crystal & system & functional & remark & electron injection barrier at the electrode from which the polarization points away [eV] & n-type Schottky barrier with polarisation pointing towards the interface [eV] & hole Schottky barrier height with polarization pointing away from the interface [eV] & p-type Schottky barrier with polarisation pointing towards the interface [eV] \\
\hline
(001)-oriented polar orthorhombic Hf0.5Zr0.5O2 (space group Pca2_1) between short-circuited tantalum-terminated TaN(111) electrodes & 8 cation planes thick, ordered alloy, rock-salt TaN strained to fit the film, abrupt single-domain model, polarization counted from cubic fluorite, with 1/2 O removed and 1/2 F added for each outermost cation at its top interface, polarized away from the top interface & spin-polarized r2SCAN+rVV10 on geometries relaxed without spin & the same calculation in HSE06 missed its lab check & 1.20 & 1.76 & 3.43 & 2.87 \\